Relaxed structures from a DFT study of the reaction Al-N + NH3 → Al-NH2 + H-N of one molecule with one Al-N bond in amorphous Al3O3N

They can include metastable forms, forms that only their symmetry keeps from distorting, and reference structures, such as a clean host or a free molecule. Many lattices were held, and may come from another functional. Learned potentials proposed many of the starting structures, and made any amorphous part.

A cell of the film after the gas was taken out (48 Al, 16 N and 48 O atoms), relaxed in r2SCAN+rVV10:
112
Lattice="10.8304 -0.0225 -0.1457 -0.0193 10.6242 0.0151 -0.1452 0.0149 10.4436" pbc="T T T"
Al 6.591 1.003 0.022
Al 8.273 7.101 -0.006
Al 5.304 8.876 -0.031
O 9.474 3.329 0.096
Al 2.167 8.997 0.193
Al 9.047 10.341 0.258
O 3.719 8.086 0.427
O 9.281 8.545 0.405
Al 1.42 1.143 0.517
O 7.53 5.394 0.501
Al 0.56 5.853 0.455
O 6.78 2.726 0.617
O 1.055 7.476 0.732
O 5.391 10.498 0.715
Al 5.935 6.077 0.792
N 6.62 7.812 0.836
O 8.008 0.679 1.315
Al 3.867 0.701 1.473
N 4.363 5.569 1.579
Al 10.673 8.521 1.562
O 1.321 9.59 1.694
O 4.683 2.239 1.855
Al 9.875 3.67 1.854
O 0.181 5.093 2.015
O 2.182 1.466 2.107
Al 4.091 3.849 2.288
Al 6.631 2.782 2.459
O 9.755 9.837 2.544
Al 6.824 8.046 2.637
O 3.821 10.005 2.756
O 10.582 7.379 2.949
Al 8.152 0.274 2.989
O 10.775 2.592 2.953
N 8.373 3.659 2.983
O 2.574 4.008 3.119
Al 4.021 6.517 3.131
Al 2.287 9.167 3.093
Al 1.005 6.106 3.285
O 7.843 6.75 3.272
Al 1.687 2.539 3.421
O 5.578 3.93 3.377
N 2.432 7.348 3.426
O 5.269 7.755 3.572
N 6.975 9.593 3.573
O 6.804 1.491 3.667
Al 5.109 9.648 3.896
Al 7.923 5.082 4.079
Al 9.337 7.248 4.139
Al 10.421 10.069 4.185
Al 9.406 2.653 4.32
O 9.317 0.85 4.351
O 1.393 9.928 4.426
O 9.38 5.688 4.935
N 4.132 5.784 4.877
Al 5.161 4.281 5.066
O 1.108 5.745 5.054
N 9.314 8.785 5.107
O 2.144 2.082 5.214
Al 2.591 6.704 5.248
O 6.667 5.332 5.315
Al 7.61 9.439 5.295
Al 6.661 1.737 5.426
N 4.302 10.327 5.438
O 10.569 3.347 5.459
Al 5.614 6.796 5.465
O 7.98 2.912 5.644
Al 3.724 1.445 5.89
O 6.331 8.369 5.95
N 5.116 2.689 6.115
Al 10.716 5.107 6.135
Al 2.366 9.796 6.07
N 7.058 0.206 6.441
N 2.733 8.019 6.528
Al 0.986 2.623 6.576
Al 10.125 8.677 6.699
O 0.689 9.804 6.768
Al 5.512 9.769 6.835
O 5.22 6.517 7.189
N 10.679 7 7.223
O 2.974 0.636 7.325
Al 8.176 3.484 7.293
O 9.391 4.706 7.449
O 1.243 4.164 7.467
O 0.334 1.584 7.831
Al 8.149 0.384 7.912
Al 4.027 7.627 7.857
Al 1.467 7.691 7.928
O 9.409 9.8 7.855
Al 5.18 2.991 8.109
O 8.696 2.069 8.246
Al 9.393 6.244 8.26
N 6.77 4.037 8.413
Al 6.268 5.834 8.39
N 4.783 9.235 8.504
Al 0.259 10.506 8.471
O 7.734 6.858 8.631
O 3.689 3.593 8.69
O 2.75 6.839 8.771
Al 3.85 0.3 8.875
O 5.319 1.407 8.933
O 1.221 9.061 9.043
Al 2.045 3.89 9.055
Al 10.244 2.222 9.282
O 7.529 10.591 9.508
O 5.055 6.149 9.641
O 1.069 2.743 10.034
O 9.702 6.096 9.97
N 10.471 0.528 10.062
Al 7.63 3.838 10.148
N 2.76 0.22 10.345
O 1.909 5.156 10.313
Al 3.338 6.298 10.391
